MEAM (force field) predicts that the Co-Cu compound Co5Cu in P-3m1 (+1.6% biaxial strain in the (0001) plane, other dimensions held) has an E_strained − E_unstrained of 7.776 meV per atom and a mean biaxial stress (tension positive) of 6.646 GPa. LDA gives ordered Ge0.9Si0.1 in I-4m2 (+3.38% shear strain between [001] and [110]) an E_strained − E_unstrained of 5.062 meV per atom and a shearing stress of 2.143 GPa. PBEsol+U predicts that LuZn3PAs2 in P-6m2 (+1% uniaxial strain along [0001]) has an E_strained − E_unstrained of 1.203 meV per atom and a uniaxial normal stress (compression negative) of 1.626 GPa. PBE gives a nanosheet of AlPN2 (-0.8% biaxial strain in its plane) an E_strained − E_unstrained of 2.656 meV per atom and a mean normal membrane stress (tension positive) of -2.495 N/m. PBE+D3(BJ) gives ZrGeTe4 in Cmc21 (-2.4% uniaxial strain along [001]) an E_strained − E_unstrained of 3.992 meV per atom and a uniaxial normal stress (compression negative) of -1.865 GPa. PBE gives ordered Zr0.25Ti0.75O2 in Cm (-3% biaxial strain in the (100) plane, other dimensions held) an E_strained − E_unstrained of 30.26 meV per atom and a mean biaxial stress (tension positive) of -12.56 GPa. GFN1-xTB (tight binding) predicts that rhombohedral bismuth(III) selenide in R-3m (+0.8% biaxial strain in the (0001) plane) has an E_strained − E_unstrained of 0.785 meV per atom and a mean biaxial stress (tension positive) of 0.597 GPa. EAM (force field) gives Ta in Im-3m (+2.25% shear strain between [110] and [001]) an E_strained − E_unstrained of 2.488 meV per atom and a shearing stress of 1.982 GPa. Stillinger-Weber (force field) gives ordered Hg0.5Zn0.5Se in R3m (-1% biaxial strain in the (0001) plane) an E_strained − E_unstrained of 1.787 meV per atom and a mean biaxial stress (tension positive) of -1.136 GPa. rev-vdW-DF2 gives ordered Sn0.25Ge0.75Se0.5Te0.5 in Pm (-0.5% biaxial strain in the (001) plane) an E_strained − E_unstrained of 0.391 meV per atom and a mean biaxial stress (tension positive) of -0.413 GPa. PET-OMat-S (machine-learned potential) predicts that ordered In0.5Ga0.5N in Cm (-3% uniaxial strain along [001]) has an E_strained − E_unstrained of 8.920 meV per atom and a uniaxial normal stress (compression negative) of -6.743 GPa. AM05 gives VCoSi (vanadium cobalt silicide) in F-43m (+3% uniaxial strain along [001]) an E_strained − E_unstrained of 9.308 meV per atom and a uniaxial normal stress (compression negative) of 7.604 GPa. PET-OMAD-S (machine-learned potential) predicts that TiSiC2 in P63mc (+1% biaxial strain in the (0001) plane) has an E_strained − E_unstrained of 2.292 meV per atom and a mean biaxial stress (tension positive) of 3.066 GPa. PET-MAD-S 1.6+D3(BJ) (machine-learned potential) gives BeBr2 in Ibam (+1.5% uniaxial strain along [001]) an E_strained − E_unstrained of 0.884 meV per atom and a uniaxial normal stress (compression negative) of 0.746 GPa. PBE gives ordered Sc0.25Ga0.25Al0.5N in Cm (+0.8% biaxial strain in the (010) plane) an E_strained − E_unstrained of 1.461 meV per atom and a mean biaxial stress (tension positive) of 2.581 GPa. PET-MAD-S 1.6 (machine-learned potential) gives Ga3PAs2 in P3m1 (+1.5% biaxial strain in the (0001) plane) an E_strained − E_unstrained of 4.641 meV per atom and a mean biaxial stress (tension positive) of 2.228 GPa. PET-OMAD-S (machine-learned potential) predicts that InAl2As2Sb in Imm2 (+1.6% uniaxial strain along [010], other dimensions held) has an E_strained − E_unstrained of 2.062 meV per atom and a uniaxial normal stress (compression negative) of 1.569 GPa. MACE-MPA-0 (machine-learned potential) predicts that B4 magnesia (+1.5% biaxial strain in the (11-20) plane) has an E_strained − E_unstrained of 3.033 meV per atom and a mean biaxial stress (tension positive) of 2.702 GPa. PBEsol predicts that Na2Be3S4 in P-6m2 (-1.2% biaxial strain in the (0001) plane) has an E_strained − E_unstrained of 3.208 meV per atom and a mean biaxial stress (tension positive) of -2.010 GPa. PBEsol+D3 gives cubic cadmium telluride (+1.5% biaxial strain in the (001) plane, other dimensions held) an E_strained − E_unstrained of 3.960 meV per atom and a mean biaxial stress (tension positive) of 1.372 GPa. PBE+D3(BJ) predicts that molybdenum sulfide selenide in C2/m (+2% biaxial strain in the (100) plane, other dimensions held) has an E_strained − E_unstrained of 10.76 meV per atom and a mean biaxial stress (tension positive) of 4.670 GPa. rev-vdW-DF2 gives ordered GeS0.25Se0.75 in Pmc21 (-3% uniaxial strain along [100]) an E_strained − E_unstrained of 3.538 meV per atom and a uniaxial normal stress (compression negative) of -1.658 GPa. PBEsol gives MgZn5O6 (magnesium zinc oxide) in P3m1 (+3% biaxial strain in the (10-10) plane, other dimensions held) an E_strained − E_unstrained of 18.83 meV per atom and a mean biaxial stress (tension positive) of 8.251 GPa. GFN1-xTB (tight binding) predicts that PdNi3Si4 (palladium nickel silicide) in Pm (+3.6% uniaxial strain along [001]) (remark: doubtful: it relaxed to a cell whose proportions differ from the given one's by over 8%) has an E_strained − E_unstrained of 3.946 meV per atom and a uniaxial normal stress (compression negative) of 2.244 GPa.